First-principles data

Compound, Case, Functional, Remark, Result
amorphous InGaZnO_x (In/Ga/Zn molar ratio 2/1/2), O atom (of those within 4 Å) whose 1s level changes most at an O vacancy (charge 0), r2SCAN with a full core hole, such values missed their lab check; a learned potential made the glass; some sites may ionize in a larger cell, "mean shift of the O K-edge absorption onset relative to the same atom in the defect-free structure (16 sites) -0.28 eV; edge-onset shift ΔE in the O K-edge absorption spectrum versus the same atom in the defect-free host, lowest of 16 sites -1.26 eV; displacement of the oxygen K-edge absorption threshold energy from the same atom's defect-free value, maximum over 16 sites 0.33 eV; 1σ scatter of the energy shift of the O K-edge XAS onset over 16 sites 0.35 eV; mean shift of the O K-edge absorption onset for the 4 sites coordinated by 2 Ga and 1 Zn, relative to the same atom in the defect-free structure -0.28 eV; mean shift of the O K-edge absorption onset for the 4 sites coordinated by 2 In and 2 Zn, relative to the same atom in the defect-free structure 0.00 eV"
amorphous InGaZnO4 (cooled at 270 K/ps), "O atom (neighbours Ga at 1.93 Å (which has 4 O), Ga at 2.00 Å (6 O), In at 2.23 Å (5 O), In at 2.55 Å (5 O); 2.48 Å from the defect) at an O vacancy (charge 0; the missing O was bonded to 1 In, 1 Ga and 2 Zn; nearest metals Zn at 1.8 Å, Ga at 1.9 Å, In at 2.0 Å, Zn at 2.5 Å and Zn at 3.7 Å)", r2SCAN with a full core hole, such values missed their lab check; a learned potential made the glass, O K-edge XAS onset shift vs. the same atom in the defect-free structure -0.59 eV; change in oxygen K-edge X-ray absorption centroid energy from that of the same atom without the defect -0.41 eV
amorphous InGaZnO_x (In/Ga/Zn molar ratio 5/1/3), "O atom (of a hydroxyl; neighbours In at 2.18 Å (which has 6 O), Zn at 2.20 Å (6 O), In at 2.25 Å (6 O); H at 0.978 Å; 0.98 Å from the defect) at interstitial H (charge +1; as a hydroxyl; nearest metals In at 2.6 Å, Zn at 2.6 Å, In at 2.6 Å, In at 2.6 Å and In at 2.7 Å)", r2SCAN with a full core hole, such values missed their lab check; a learned potential made the glass, O K-edge XAS onset shift vs. the same atom in the defect-free structure 2.26 eV; change in oxygen K-edge X-ray absorption centroid energy from that of the same atom without the defect 0.99 eV
amorphous In-Zn oxide (In:Zn = 1:1), "O atom (neighbours Zn at 1.93 Å (which has 4 O), Zn at 1.97 Å (3 O), In at 2.18 Å (5 O), In at 2.34 Å (5 O); 2.77 Å from the defect) at an O vacancy (charge 0; the missing O was bonded to 2 In and 1 Zn; nearest metals Zn at 1.7 Å, In at 1.7 Å, In at 2.1 Å, In at 3.2 Å and In at 3.4 Å)", LAK with a full core hole on r2SCAN geometries, such values missed their lab check; a learned potential made the glass, O K-edge XAS onset shift vs. the same atom in the defect-free structure -0.19 eV; change in oxygen K-edge X-ray absorption centroid energy from that of the same atom without the defect -0.06 eV
amorphous InGaZnO_x (In/Ga/Zn molar ratio 1/1/2), "O atom (neighbours Zn at 1.92 Å (which has 4 O), In at 2.13 Å (5 O), Ga at 2.16 Å (4 O), In at 2.21 Å (6 O); 2.45 Å from the defect) at an O vacancy (charge 0; the missing O was bonded to 2 Ga and 1 Zn; nearest metals Ga at 1.6 Å, Ga at 1.6 Å, Zn at 2.4 Å, Zn at 3.2 Å and Zn at 3.6 Å)", r2SCAN with half a core hole, such values missed their lab check; a learned potential made the glass, O K-edge XAS onset shift vs. the same atom in the defect-free structure 0.05 eV; change in oxygen K-edge X-ray absorption centroid energy from that of the same atom without the defect -0.27 eV
In2O3 in the amorphous state, "O atom (neighbours In at 2.06 Å (which has 4 O), In at 2.21 Å (4 O), In at 2.24 Å (5 O); 2.84 Å from the defect) at an O vacancy (charge 0; the missing O was bonded to 3 In; nearest metals In at 1.7 Å, In at 2.0 Å, In at 2.6 Å, In at 3.8 Å and In at 3.8 Å)", r2SCAN with a full core hole, such values missed their lab check; a learned potential made the glass; it may ionize in a larger cell, O K-edge XAS onset shift vs. the same atom in the defect-free structure -0.80 eV; change in oxygen K-edge X-ray absorption centroid energy from that of the same atom without the defect 0.07 eV
amorphous InGaZnO_x (In/Ga/Zn molar ratio 10/1/1), "O atom (neighbours In at 2.11 Å (which has 5 O), In at 2.23 Å (6 O), In at 2.25 Å (5 O), In at 2.42 Å (5 O); 2.62 Å from the defect) at an O vacancy (charge 0; the missing O was bonded to 3 In; nearest metals In at 1.8 Å, In at 1.8 Å, In at 3.0 Å, In at 3.2 Å and In at 3.5 Å)", r2SCAN with half a core hole, such values missed their lab check; a learned potential made the glass, O K-edge XAS onset shift vs. the same atom in the defect-free structure -0.60 eV; change in oxygen K-edge X-ray absorption centroid energy from that of the same atom without the defect -0.51 eV
amorphous In-Ga-O with In:Ga = 1:1, "O atom (of a hydroxyl; neighbours In at 2.13 Å (which has 6 O), In at 2.16 Å (5 O), Ga at 2.28 Å (6 O); H at 0.985 Å; 0.99 Å from the defect) at interstitial H (charge +1; as a hydroxyl; nearest metals In at 2.6 Å, Ga at 2.8 Å, In at 2.8 Å, Ga at 3.0 Å and Ga at 3.0 Å)", LAK with a full core hole on r2SCAN geometries, such values missed their lab check; a learned potential made the glass, O K-edge XAS onset shift vs. the same atom in the defect-free structure 2.05 eV; change in oxygen K-edge X-ray absorption centroid energy from that of the same atom without the defect 0.78 eV
amorphous InGaZnO_x (In/Ga/Zn molar ratio 1/1/4), "O atom (neighbours Zn at 2.01 Å (which has 4 O), Zn at 2.02 Å (4 O), Zn at 2.05 Å (4 O), Zn at 2.07 Å (4 O); 1.93 Å from the defect) at an O vacancy (charge +2; the missing O was bonded to 4 Zn; nearest metals Zn at 2.0 Å, Zn at 2.1 Å, Zn at 2.2 Å, Zn at 2.8 Å and Zn at 3.3 Å)", r2SCAN with half a core hole, such values missed their lab check; a learned potential made the glass, O K-edge XAS onset shift vs. the same atom in the defect-free structure -0.24 eV; change in oxygen K-edge X-ray absorption centroid energy from that of the same atom without the defect 0.02 eV
amorphous InGaZnO_x (In/Ga/Zn molar ratio 1/3/2), "O atom (of a hydroxyl; neighbours Ga at 1.97 Å (which has 4 O), Zn at 2.00 Å (4 O), Zn at 2.08 Å (4 O); H at 1.013 Å; 1.01 Å from the defect) at interstitial H (charge +1; as a hydroxyl; nearest metals Ga at 2.5 Å, Zn at 2.6 Å, Zn at 2.6 Å, Zn at 2.7 Å and Zn at 2.7 Å)", LAK with a full core hole on r2SCAN geometries, such values missed their lab check; a learned potential made the glass, O K-edge XAS onset shift vs. the same atom in the defect-free structure 2.17 eV; change in oxygen K-edge X-ray absorption centroid energy from that of the same atom without the defect 1.14 eV
amorphous InGaZnO_x (In/Ga/Zn molar ratio 4/1/1), "O atom (neighbours Ga at 1.86 Å (which has 4 O), Zn at 2.03 Å (4 O), Zn at 2.07 Å (4 O), In at 2.30 Å (4 O); 2.62 Å from the defect) at an O vacancy (charge 0; the missing O was bonded to 1 In, 1 Ga and 2 Zn; nearest metals Ga at 1.6 Å, In at 1.7 Å, Zn at 2.4 Å, Zn at 2.5 Å and Zn at 3.5 Å)", r2SCAN with a full core hole, such values missed their lab check; a learned potential made the glass, O K-edge XAS onset shift vs. the same atom in the defect-free structure 0.04 eV; change in oxygen K-edge X-ray absorption centroid energy from that of the same atom without the defect 0.17 eV
amorphous In-Ga-Zn oxide (In:Ga:Zn = 1:2:1), "O atom (of a hydroxyl; neighbours Zn at 1.94 Å (which has 4 O), Ga at 1.96 Å (5 O), Zn at 2.23 Å (5 O); H at 0.978 Å; 0.98 Å from the defect) at interstitial H (charge +1; as a hydroxyl; nearest metals Ga at 2.3 Å, Zn at 2.4 Å, Ga at 2.5 Å, Zn at 2.7 Å and Ga at 2.9 Å)", r2SCAN with a full core hole, such values missed their lab check; a learned potential made the glass, O K-edge XAS onset shift vs. the same atom in the defect-free structure 2.04 eV; change in oxygen K-edge X-ray absorption centroid energy from that of the same atom without the defect 0.89 eV